First-principles data

Formula & System & Theory & Remark & log10(k/s⁻¹) from the adsorbed state at 400 °C \\
\hline
a-InGaZnO4 surface, OH coverage 6.9 nm⁻² & reaction O-SiH3* + H2O → O-SiH2(OH)* + H2 (co-reactant's ligand exchange; following O-H* + SiH3(NiPr2) → O-SiH3* + HNiPr2; the grafted Si is bonded to one O of the surface), 1.16 nm² supercell & transition-state theory on ωB97M-V//r2SCAN+rVV10 & r2SCAN+rVV10 missed its lab check on barriers; a higher saddle may lie on the way; one patch of a glass that a learned potential made; the barrier may be largely the molecule's release from another site & 1.2 \\